With PBE+D3(BJ), we obtain for a sheet of monoclinic GaTe [C2/m] (2 layers) a valence band maximum below the vacuum level of 4.9 eV. When GaTe (C2/m) is measured, the ionisation energy is 4.95 eV.
Calculations on a neutral O interstitial in Ge5SiN8 [F-43m] (28-atom cell) with PBE+D3(BJ) yield a theoretical largest energy gap near the Fermi level of 1.044 eV and a theoretical HOMO-LUMO gap of 1.044 eV.
Calculations on a (010)-oriented Pb3 S5 Sn2 surface [C2/m, #12] (t_film = 11.7 Å) with SCAN (remark: doubtful: it includes the strain energy of another functional's geometry) yield an E_surf of 0.1 J/m^2.
Calculations on a (100)-oriented Cd5 S3 Se2 surface [I-4m2, #119] (t_film = 8.4 Å) with Stillinger-Weber (force field) yield an E_surf of 0.9 J/m^2.
Calculations on a two-dimensional (2D) nanosheet of 2H-MoTe2 (2-layer) with r2SCAN yield a valence band maximum below the vacuum level of 5.0 eV. In the lab, MoTe2 (P63/mmc) shows an ionisation energy of 4.9 eV ((0001) face, photoemission).
Calculations on a two-dimensional (2D) nanosheet of S1 Ta2 Te3 with LDA yield a DOS within ~0.4 eV of E_F of 0.656 states/eV per atom.
Calculations on Bi1 O2 Sc1 Se1 [Cmcm, #63] with SevenNet-0 (machine-learned potential) yield an E_f of -2.0 eV/atom.
Calculations on a two-dimensional (2D) nanosheet of Bi1 S1 Sc1 Te2 [R3m, #160] (1L nanosheet) with PBE+D3(BJ) (remark: doubtful) yield a CBM depth below vacuum of 4.9 eV.
Calculations on a (11-20)-oriented Ga1 O4 Sc1 Zn1 surface [R3m, #160] (t_film = 4.9 Å) with MACE-MPA-0 (machine-learned potential) yield an E_surf of 1.1 J/m^2.
Calculations on a neutral W vacancy in NbWS2Se2 [P-6m2] (24-atom cell, from the pure elements) with PBE (remark: doubtful: it includes the strain energy of another functional's geometry) yield a defect formation energy of 5.8 eV.
With PBEsol, we obtain for P substituting for C (site 3 of 6) in HfSiC2 [P3m1] (16.7% P) (remark: doubtful) a net spin magnetization integrated over the cell of 0.086 μ_B and a max. atomic spin moment m_s of 0.024 μ_B.
Calculations on a (100)-oriented O8 Pb1 Sn3 surface [Cmmm, #65] (t_film = 6.8 Å) with PBEsol yield a mean NN distance of 2.030 Å, a distance between the top and bottom atomic planes of the slab of 6.534 Å and a separation of the closest pair of atoms of 1.982 Å.
With WC, we obtain for a Bi atom occupying a Hf lattice site in Hf1 O4 Sn1 [Cmmm, #65] (1 of 4 replaced) (remark: doubtful: it includes the strain energy of another functional's geometry) a substitution energy E_sub of 8.1 eV.
With PBE, we obtain for the (100) surface of CaNi2Si2 [I4/mmm] (6.0 Å film) a work function Φ of 3.9 eV.
Calculations on a Ni atom occupying a Li lattice site in Bi1 Cl6 Li1 [R-3, #148] (1 of 4 replaced) with PBEsol yield a lattice parameter a of 6.257 Å, a unit cell dimension c of 17.03 Å, an average nearest-neighbor distance at the 6-coordinate dopant site of 2.303 Å and a volumetric strain based on volume per atom of -1.918 %.
Calculations on Pb substituting for In (next to 6 Te) in In2GaTe2Se [P3m1] (12.5% Pb) with r2SCAN yield a lattice parameter a of 4.280 Å, a unit cell dimension c of 10.45 Å, an average nearest-neighbor distance at the 6-coordinate dopant site of 3.167 Å and a volumetric strain based on volume per atom of 1.758 %.
Calculations on Ag1 Ce1 Cu1 Ge2 [I-4m2, #119] with PBE yield a lattice parameter a of 4.235 Å, a unit cell dimension c of 10.76 Å, a calculated density of 7.864 g/cm³, a mean NN distance of 2.665 Å and a separation of the closest pair of atoms of 2.476 Å.
With PBEsol, we obtain for a (11-20)-oriented Ca1 Mg1 Te2 surface [P3m1, #156] (t_film = 4.7 Å) a CBM depth below vacuum of 3.0 eV.
With r2SCAN+D4, we obtain for the (11-20) surface of GaAlAs2 [P3m1] (4.0 Å film) a CBM depth below vacuum of 3.6 eV.
Calculations on a neutral P monovacancy (site 3 of 3) in Al4 As2 In1 P3 [Cm, #8] (30-atom simulation cell) with PBE yield a mean outward relaxation of the nearest neighbours around the defect of -0.131 Å and a largest atomic shift in the host crystal of 0.566 Å.
With PBE, we obtain for a film, in (110) orientation, of Co (thickness ≈ 9 Å, Ir substituted for the outermost Co) a DOS within ~0.2 eV of E_F of 1.330 states/eV per atom, a spin polarization ratio near the Fermi energy of -33.97 % and a max. atomic spin moment m_s of 1.736 μ_B.
With rev-vdW-DF2, we obtain for Mo1 Nb1 Se8 Ta1 W1 [Pmm2, #25] a DOS within ~0.4 eV of E_F of 0.381 states/eV per atom and an energy of mixing ΔE_mix (reference states: TaNbW2Se8 and TaNbMo2Se8, both in space group Pmm2) of -0.984 meV atom⁻¹.
With PBE, we obtain for Nb1 O8 Ta3 [P4/mmm, #123] a lattice parameter a of 3.541 Å and a unit cell dimension c of 10.03 Å.
With PBE, we obtain for a (10-10)-oriented B1 C1 Fe1 surface [P6_3mc, #186] (t_film = 9.4 Å) (remark: doubtful: the cells may differ in a second way, such as a distortion that only some of them made, so their differences needn't come from the stated change) a net magnetization of 0.9 Bohr magnetons per atom.